Computed values

According to a mean-field microkinetic model on rev-vdW-DF2 (worse than guessing on published processes), thermal ALD Rh on Rh(111), pulse sequence RhH(CO)4 → 1,3-cyclohexadiene (doses: 10 Pa for 2 s then 100 Pa for 10 s, with 5 s purges, chd: 1,3-cyclohexadiene) (remark: this model missed its lab check; the model has no sink for the precursor's carbon, so any that stays limits growth; unlimited, CVD-like growth from an endless supply of gas) has a net Rh atom uptake per ALD cycle at 100 °C of 8.0 atoms/nm².